{"compound": "amorphous InZnO_x (In/Zn = 1/5)", "system": "O atom (bonded to 1 In and 3 Zn; 3.97 Å from the defect) at an O vacancy holding two H (charge +2; as one H on metal and a hydroxyl; the missing O was bonded to 2 In and 2 Zn; nearest metals Zn at 1.8 Å, In at 2.4 Å, In at 2.4 Å, Zn at 2.8 Å and Zn at 3.6 Å)", "method": "HSE06 on r²SCAN geometries", "remark": "such values missed their lab check; a learned potential made the glass", "¹⁷O QCC (C_Q) [MHz]": 1.97}